## In2ScAl2N5 (R3m)
GGA-PBEsol results
remark: doubtful
one-third of the trace of the high-frequency dielectric tensor: 6.414
long-wavelength refractive index n_∞ averaged over polarisation directions: 2.533

## BeCdSSe (Pmc21)
r²SCAN results
one-third of the trace of the high-frequency dielectric tensor: 5.691
long-wavelength refractive index n_∞ averaged over polarisation directions: 2.385

## MgCd2Zn5Te8 (P3m1)
GGA-PBEsol results
remark: doubtful
one-third of the trace of the high-frequency dielectric tensor: 8.353
average lattice thermal conductivity at 300 K: 4.251 W/m-K
κ_L perpendicular to c at 300 K: 4.838 W/m-K
lattice contribution to the c-axis thermal conductivity at 300 K: 3.076 W/m-K
orientation-averaged phonon thermal conductivity at 300 K for isotopically pure material: 4.356 W/m-K
long-wavelength refractive index n_∞ averaged over polarisation directions: 2.890

## B5P2AsSb2 (R3m)
GGA-PBEsol results
remark: doubtful
one-third of the trace of the high-frequency dielectric tensor: 10.44
average lattice thermal conductivity at 300 K: 147.1 W/m-K
κ_L perpendicular to c at 300 K: 194.1 W/m-K
lattice contribution to the c-axis thermal conductivity at 300 K: 52.96 W/m-K
orientation-averaged phonon thermal conductivity at 300 K for isotopically pure material: 168.5 W/m-K
long-wavelength refractive index n_∞ averaged over polarisation directions: 3.232